Computed values

formula & symmetry & method & result \\
\hline
Pt₆MnTi₅ & Immm & r2SCAN meta-GGA & DOS at E_F with SOC 0.55 per eV per atom; cohesive energy with SOC 5.71 eV/atom \\
GaNi₄La & Cmmm & r2SCAN meta-GGA & ε_1 at 633 nm -7.2; imaginary part of the dielectric constant at a wavelength of 633 nm 20 \\
KY(BH4)4 & Cmcm & r²SCAN shifted to the HSE06 gap & n_∞ 1.55; clamped-ion dielectric permittivity ε(∞) 2.39; n(589 nm) 1.56; Δn (long-wavelength limit) 0.011; optical anisotropy Δn (589 nm) 0.012; V-number 43 \\
Ca₅Ba₂ & R3̄m & r2SCAN meta-GGA & average volume per atom 48.2 A^3/atom \\